Simulation summary

Crystal & Case & Method & Remark & Average ICOHP of the intact O–Zr back bonds before surface modification (lifted surface O bonded to 2 added H) [eV] & Mean post-modification ICOHP of the unbroken back bonds to zirconium for a lifted surface oxygen atom bonded to 2 of the added hydrogen atoms [eV] \\
\hline
initially adsorbate-free monoclinic ZrO$_2$(001) (restructured, HCl uptake of 11.2 molecules nm⁻²) & lateral cell area of 1.07 nm² & r2SCAN+rVV10 & a rebuilt layer, which a real surface needn't reach; from a provisional projection & -7.00 & -2.73 \\